Calculated properties

formula; space group; case; functional; remark; result
Zr6PtSe2; P-62m; -; PBEsol; -; average DOS within approximately ±0.2 eV of the Fermi level 0.501 states/eV per atom
Ti3Pd2PtGe2Si; Amm2; +1% uniaxial strain along [001]; PBEsol; -; "average DOS within approximately ±0.2 eV of the Fermi level 0.526 states/eV per atom; strain energy 0.860 meV/atom; axial stress under uniaxial loading (tensile positive) 1.883 GPa"
Pd3Au; Cmmm; -; LDA; -; "average DOS within approximately ±0.2 eV of the Fermi level 1.487 states/eV per atom; average Fermi velocity 2.770 10⁵ m/s"
TiNbAs; P4/nmm; on the lattice of TiNbSb; HISS; -; average DOS within approximately ±0.2 eV of the Fermi level 0.411 states/eV per atom
Ag2AuSb4; C2/m; -; LDA (VWN); -; average DOS within approximately ±0.2 eV of the Fermi level 0.489 states/eV per atom
Ni4Cu3Zn; I4/mmm; -2.4% biaxial strain in the (100) plane; MGGAC; doubtful: the average over energy may be far from the value at the Fermi level itself, and can even change the other way; average DOS within approximately ±0.2 eV of the Fermi level 0.990 states/eV per atom
VCo4Ga3; P4/mmm; -; SOGGA11; -; "average DOS within approximately ±0.2 eV of the Fermi level 0.891 states/eV per atom; degree of spin polarisation around EF 51.36 %; highest spin moment of any atom 0.676 μ_B"
ScRhGeAl4; P4/mmm; -; r2SCAN; -; "average DOS within approximately ±0.2 eV of the Fermi level 0.286 states/eV per atom; modulus of rigidity (Hill average) 58.33 GPa; Hill-averaged Young's modulus 148.3 GPa; C11 209.8 GPa; C12 48.00 GPa; C13 62.37 GPa"